Calculated properties

Compound & Symmetry & System & Theory & Remark & Result \\
\hline
dissociation of adsorbed SiH3Cl into SiH2Cl* and H* on the Ru/Si-terminated (110) surface of CsCl-type RuSi at an extra Si precoverage of 14.4 nm⁻² & - & 0.97 nm² cell & rev-vdW-DF2 & this method missed its lab check on clean surfaces' barriers; the surface itself rearranges & reverse activation barrier from the separately adsorbed products 1.15 eV \\
cubic ordered AlSb0.125As0.875 & F-43m & point defect H_As, an ordered alloy, on the 24g site with 4 Al neighbours at a mean 2.47 Å & r2SCAN & - & distance from the H atom to its nearest neighbour, Al (charge +2) 1.84 Å; displacement of the H atom from the lattice site (charge +2) 1.13 Å; distance from the H atom to its nearest neighbour, Al (charge 0) 1.89 Å; displacement of the H atom from the lattice site (charge 0) 1.33 Å; distance from the H atom to its nearest neighbour, Al (charge -1) 1.62 Å; displacement of the H atom from the lattice site (charge -1) 1.23 Å \\
added La atom in a-Al3O3N & - & charge +1, Fermi level at mid-gap, mean over cells' lowest sites & HSE06 on r²SCAN geometries & not checked against measurements; a learned potential made the glass & solution energy (against a free La atom) -4.72 eV \\
WSe2 & - & recoiling W atom, 2H polytype, bonded to 6 Se, 150-atom cell at 0 K, at r2SCAN+rVV10's lattice, kicked about 3° off the line of one of its bonds, towards that neighbour, 3° from pointing at a bonded neighbour, 131° from the c axis, on a line that passes 0.1 Å from the Se atom 2.5 Å ahead & r²SCAN molecular dynamics & not checked against measurements & threshold displacement energy (for any lasting damage) 16.4 eV; threshold displacement energy (for a Frenkel pair, not necessarily of the struck atom) 16.4 eV \\
reaction of NbCl5 with HBr to form NbBrCl4 and HCl in the gas phase & - & - & transition-state theory with Eckart tunneling on PBE0-D3(BJ)//ωB97X-D3(BJ) & the same calculation in ωB97M-V missed its lab check on rates & log10 of the rate constant in cm³ molecule⁻¹ s⁻¹ (100 °C, high-pressure limit) -14.9; log10 of the rate constant in cm³ molecule⁻¹ s⁻¹ (200 °C, high-pressure limit) -14.5; log10 of the rate constant in cm³ molecule⁻¹ s⁻¹ (300 °C, high-pressure limit) -14.2; log10 of the rate constant in cm³ molecule⁻¹ s⁻¹ (400 °C, high-pressure limit) -13.9 \\
Be-doped 4H-SiC (P6₃mc, 1.3×10²¹ cm⁻³, 2.78% of C sites substituted) & - & periodic array of neutral dopants, site beside 4 Si (quasi-cubic), at the undoped r2SCAN lattice, site symmetry 3m, no spin-orbit coupling & TASK on r²SCAN geometries & not checked against measurements; another form is close in energy, and other methods may prefer it; the valence band edge is ill-defined & calculated mean energy of the lowest majority-spin impurity band in the gap (above the valence band edge) 0.17 eV; calculated bottom of the lowest majority-spin impurity band in the gap (above the valence band edge) -0.19 eV; calculated top of the lowest majority-spin impurity band in the gap (above the valence band edge) 0.66 eV; filling of the lowest majority-spin impurity band in the gap 100 %; share on Be of the lowest majority-spin impurity band in the gap 24 %; share on Be's neighbors of the lowest majority-spin impurity band in the gap 28 % \\
zinc-blende ZnS & F-43m & P on S's site, charge +3, atom: S with 1 P at 2.17 Å and 3 Zn at 2.31 to 2.53 Å, 2.2 Å from the defect & r2SCAN & - & Bader charge of S (ground state) -0.79 e; change in the Bader charge of S (from the perfect crystal) 0.15 e \\
breaking of the Y-O bond in a cluster model of Y2O3, YF2(H2O)-OY(OH)2(H2O), by aqueous H2O2 along a pathway that preserves the latter's O-O bond & - & 3 further explicit waters, etchant at 1 mol/L, a path on which the metal first binds the new group & LC-ωPBE-D3(BJ)/SMD//B3LYP-D4 & this method missed its lab check; includes the metal's uptake of water; the metal may hold too few waters; forms with a further bridge, which can be much lower, were left out & Gibbs energy of the reactant complex relative to the separated reactants (25 °C) -74.3 kJ/mol; Gibbs energy of the first transition state relative to the separated reactants (Y-O forms, 25 °C) -60.7 kJ/mol; Gibbs energy of the first intermediate relative to the separated reactants (with the bond whole and a new group other than water on the metal, 25 °C) -68.9 kJ/mol; Gibbs energy of the second intermediate relative to the separated reactants (with the bond whole and a new group other than water on the metal, 25 °C) -81.1 kJ/mol; Gibbs energy of the third intermediate relative to the separated reactants (with the bond whole and a new group other than water on the metal, 25 °C) -82.8 kJ/mol; Gibbs energy of the fourth transition state relative to the separated reactants (Y-O breaks, 25 °C) -41.7 kJ/mol \\
one adsorbed Au atom on an Zr(0001) substrate & - & - & transition-state theory on PBEsol & the same calculation in r2SCAN+rVV10 missed its lab check on barriers & rate per path of hopping in the easiest direction (25 °C) 1.1e+10 s⁻¹; rate per path of hopping in the easiest direction (100 °C) 3e+10 s⁻¹ \\
m-ZrO2(001), clean surface & - & etch step CH2F2(g) → CH2F (on 1 O and 1 Zr) + F (on 2 Zr), with the surface's Zr-O parted (CH2F2 breaking its C-F bond), 1.07 nm² cell & r²SCAN+rVV10 & not checked against measurements; the surface is metastable, as it has a lower form & adsorption energy before reaction (negative if bound) -0.79 eV; reaction energy (from the separated reactants to the product) -3.41 eV \\
tetragonal hafnium(IV) silicate (HfSiO4) & I4_1/amd & Si_Hf-Si_Hf associate, charge +1, spin 1/2, about C1 symmetry, nucleus: Hf with 8 O at 2.11 to 2.28 Å, 4.55 Å from the atom with the most spin & DD-PBE0 on HSE06 geometries & - & net spin on the atom (in its Voronoi cell) 0.000 electrons \\
aqueous Ge–Si hydrolysis (cluster: GeH(SiH3)(OH)-SiH3, model for: SiGe, reagent: H2O, assisting species: H3PO4) & - & 3 further explicit waters, etchant at 1 mol/L, direct path with no adduct & LC-ωPBE-D3(BJ)/SMD//B3LYP-D4 & this method missed its lab check; the change with temperature is unreliable; ωB97M-V's barriers for Ge and SiGe are far above those from measured etch rates & log10 of the Eyring rate per bond in s⁻¹ (80 °C, 1 mol/L of etchant) -15.0; log10 of the Eyring rate per bond in s⁻¹ (160 °C, 1 mol/L of etchant) -11.7 \\